First-principles data

P63mc MgTe(10-10) on P-3m1 BaMg2Bi2(10-11) by r2SCAN+rVV10 with HSE06 band edges => VBM of MgTe relative to BaMg2Bi2 -1.78 eV
Ti2Zr2ZnCa3O12 (space group P4_2/n) by r2SCAN => mass density 4.64 g/cm3, formation energy with respect to competing phases 59 meV atom⁻¹, E_coh per atom 6.42 eV atom⁻¹
CaSi on In2AsP(001) by r2SCAN with HSE06 band edges (remark: this method failed a lab check: a barrier's change between two contacts on one III–V crystal; this method failed a lab check: a barrier's change between two nitrides or other such compounds on Si or Ge) => n-type Schottky barrier height -0.454 eV, p-type Schottky barrier height 1.21 eV
MgF2(100)/MgSb2O6(100) stack by r2SCAN+rVV10 => work per unit area to separate the interface into two free surfaces 2.27 J m-2, shortest nearest-neighbor distance across the interface 1.98 Å, interface dipole -0.472 eV
Sc3Ir on amorphous Al2O3 by r2SCAN (remark: a learned potential made the glass) => vacuum work function of the electrode cleaved from the insulator 3.01 eV, rigid work of separation 3.42 J m-2
Ca3MgHf3ZrO12 (space group P1) by r2SCAN => mass density 6.45 g/cm3, formation energy with respect to competing phases 45 meV atom⁻¹, E_coh per atom 6.90 eV atom⁻¹
Ni3CoSi8 (space group P4/mmm) by r2SCAN => K_0 177 GPa
Rh(100)/SrTiO3(100) stack by r2SCAN+rVV10 (remark: this method failed a lab check: work of separation) => work per unit area to separate the interface into two free surfaces 2.73 J m-2
Y3Ta on an a-HfO2 substrate by r2SCAN with HSE06 band edges (remark: a learned potential made the glass; doubtful) => p-type Schottky barrier height 4.46 eV
InAs0.5P0.5/InP on InP(001) by HSE06 + SOC => CBM of InP relative to InAs0.5P0.5 0.232 eV, VBM of InAs0.5P0.5 relative to InP 0.318 eV, calculated bandgap of InAs0.5P0.5 0.834 eV, calculated bandgap of InP 1.38 eV
P42/mnm SnO2(100) on P-4m2 Ga2AsP(100) [zincblende (110)], fit 2 by r2SCAN+rVV10 with HSE06 band edges => VBM of SnO2 relative to Ga2AsP -3.25 eV, CBM of SnO2 relative to Ga2AsP -2.16 eV
LiI(100)/InGaAs2(100) [zincblende (110)] stack, fit 3 by r2SCAN+rVV10 => work per unit area to separate the interface into two free surfaces 0.217 J m-2, shortest nearest-neighbor distance across the interface 2.77 Å, interface dipole -0.372 eV
Al0.25Ga0.75As/In0.0625Ga0.9375As0.625Sb0.375 on GaAs(001) by HSE06 + SOC => CBM of In0.0625Ga0.9375As0.625Sb0.375 relative to Al0.25Ga0.75As -0.128 eV, VBM of Al0.25Ga0.75As relative to In0.0625Ga0.9375As0.625Sb0.375 -0.723 eV, calculated bandgap of Al0.25Ga0.75As 1.62 eV, calculated bandgap of In0.0625Ga0.9375As0.625Sb0.375 0.772 eV
Fm-3m YP(100) on I4/mmm SnF4(001) by r2SCAN+rVV10 with HSE06 band edges (remark: this method failed a lab check: a barrier's change between two metals on one substrate) => n-type Schottky barrier height 0.0276 eV, p-type Schottky barrier height 5.52 eV
hexagonal Co(0001)/MgO2H2(0001) stack by r2SCAN+rVV10 (remark: this method failed a lab check: work of separation) => work per unit area to separate the interface into two free surfaces 0.425 J m-2
Cmcm LaRh(010) on I-42d CdSnAs2(100), fit 2 by r2SCAN+rVV10 => shortest nearest-neighbor distance across the interface 2.44 Å, interface dipole -1.91 eV
AlGaAs2(100) [zincblende (110)]/ZrMo2O8(001) stack by r2SCAN+rVV10 with HSE06 band edges => VBM of AlGaAs2 relative to ZrMo2O8 3.84 eV, CBM of AlGaAs2 relative to ZrMo2O8 1.26 eV
BAs(110) with a Hf(10-10) overlayer by r2SCAN+rVV10 with HSE06 band edges (remark: this method failed a lab check: a barrier's change between two metals on one substrate) => n-type Schottky barrier height 1.02 eV, p-type Schottky barrier height 0.737 eV
interface of ZnxCd1−xSe (x = 0.375) with MgS1−xSex (x = 0.5) on a (001) InP substrate by HSE06 + SOC => CBM of MgS0.5Se0.5 relative to Zn0.375Cd0.625Se 1.14 eV, VBM of Zn0.375Cd0.625Se relative to MgS0.5Se0.5 1.03 eV, calculated bandgap of Zn0.375Cd0.625Se 1.62 eV, calculated bandgap of MgS0.5Se0.5 3.79 eV
V3Sn(100)/InF3(10-14) stack by r2SCAN+rVV10 => shortest nearest-neighbor distance across the interface 1.89 Å, interface dipole -2.71 eV
BiCu2Sc5 (space group P4/mmm) by r2SCAN => K_0 71 GPa
FeMnV2 (space group Fm-3m) by r2SCAN => shear modulus 95 GPa, modulus of elasticity in tension 223 GPa
CoTa6B2 (space group P-62m) by r2SCAN => K_0 239 GPa
interface of LaxBi1−xScO3 (x = 0.5) with SrZrO3 on a (001) La0.5Bi0.5ScO3 substrate by a dielectric-dependent hybrid + SOC (remark: this method failed a lab check: barrier for electrons) => CBM of SrZrO3 relative to La0.5Bi0.5ScO3 0.856 eV